Simulation summary

Cu2ZnGeSe2S2 [C2] was studied in the study of doping limits (r2SCAN, against HSE06's band edges), where its p-type doping limit above the VBM equals 0.19 eV, its n-type Fermi-level limit below EC equals 0.69 eV and its max(n-type doping limit below CBM, p-type doping limit above VBM) equals 0.69 eV. Sn2InI5 [I4/mcm, tetragonal] was studied in r2SCAN+rVV10, where its ΔEf equals -0.51 eV/atom. Within DFT-r2SCAN, the (100) surface of Cu3Te2 [P21/m] is found to have a work function Φ of 4.72 eV. Within DFT-HSE06, SnZn2S4 [I-4, tetragonal] is found to have a computed minimum direct energy gap of 2.61 eV and a bandgap calculated with spin–orbit coupling (SOC) of 2.58 eV.